Task: estimate the LDA on r2SCAN+rVV10 geometries result for an unsupported 6-cation-layer slab model of the rutile (P42/mnm) TiO2 (110) surface (bare) (remark: not checked against measurements; these methods wrongly put other TiO2 phases below rutile).
Answer: energy relative to the bulk rutile (P42/mnm) phase 160.5 meV per cation